Calculated properties

compound	symmetry	functional	remark	result
Co2ErGe2	I4/mmm	r²SCAN	-	worst-axis ρ$_{0λ}$ 19.2 ×10⁻¹⁶ Ω m²
NiInS$_{2}$	Cc	r²SCAN	-	3d-projected electron count per Ni site in the occupied bands 8.7; normalized first moment of the occupied Ni 3d projected density of states about E$_{F}$ -2.08 eV; 5s-projected electron count per In site in the occupied bands 1.0; normalized first moment of the occupied In 5s projected density of states about E$_{F}$ -7.30 eV; 5p-projected electron count per In site in the occupied bands 1.5; 3p-projected electron count per S site in the occupied bands 4.7
TlCaMnBr$_{5}$	C2/c	r2SCAN+U+rVV10	-	total magnetic moment per atom 0.00 μ_B/atom
Zr$_{3}$Fe$_{8}$Ga	P3m1	r²SCAN	metallic, and in good metals electrons carry most of the heat	bulk-to-shear modulus ratio 1.98; longitudinal wave speed c$_{L}$ 5.50 km/s; transverse elastic wave velocity v$_{t}$ 3.02 km/s; average sound velocity 3.37 km/s; T$_{Debye}$ 412 K; minimum lattice thermal conductivity κ$_{min}$ 1.1 W/m-K
Ra$_{2}$CuPoO$_{6}$	I4/mmm	r2SCAN shifted to the HSE06 gap	-	ordinary-ray index of refraction at a wavelength of 589 nm 2.70; refractive index n in the crystallographic c direction at λ = 589 nm 2.23
ReGe$_{2}$	C2/m	r²SCAN	-	unscreened plasma frequency 1.81 eV; root-mean-square Fermi velocity 2.34 ×10⁵ m/s; bulk resistivity × electron mean free path 38.7 ×10⁻¹⁶ Ω m²; minimum plasma energy ħω_p 1.33 eV; highest plasma frequency ω$_{p}$ in any direction 2.44 eV; ρλ product along the best axis 24.3 ×10⁻¹⁶ Ω m²
V12PtAl3	Pmmm	r²SCAN	-	fractional change in magnetic moment per fractional change in volume 10.3; incompressibility K 168 GPa
NaUI$_{4}$	C2/m	r2SCAN+rVV10	-	volume per atom 41.4 Å^3/atom
Y$_{3}$Ni$_{2}$Si$_{4}$	C2/m	r²SCAN	-	heat of formation -0.89 eV per atom
Mn$_{2}$AuC	R-3m	r²SCAN	-	average Bader volume per Mn atom 9.5 Å3; average Bader volume per Au atom 20.1 Å3; average Bader volume per C atom 10.0 Å3
TiNiPd$_{2}$	P4/mmm	r²SCAN	-	average Bader volume per Ti atom 9.3 Å3; average Bader volume per Ni atom 12.5 Å3; average Bader volume per Pd atom 16.4 Å3
LiEuLuSe$_{3}$	C2/m	r²SCAN	-	N(E$_{F}$) 0.16 per eV per atom